DFT results

formula & space group & system & theory & result \\
\hline
fcc Pd & - & $\mathrm{Pd_{i}}^{×}$ center, vs. pure elements, 27 atoms/cell & SevenNet-0 (machine-learned potential) & defect formation enthalpy ΔH$_f$ 4.12 eV \\
BaNi$_2$P$_2$ (101) surface & I4/mmm, no. 139 & 11.3 Å slab & WC & work function 3.92 eV \\